| Crystal | Symmetry | Theory | Remark | Energy relative to the composition-weighted average of CaO2 and CaS2 in their Immm forms [meV atom⁻¹] |
|---|---|---|---|---|
| Ca3S5O | Imm2 | PBEsol | doubtful: the cell and its end members may not have kept one structure | -4.839 |
| orthorhombic CaSO | Imm2 | PBEsol | doubtful: the cell and its end members may not have kept one structure | -83.03 |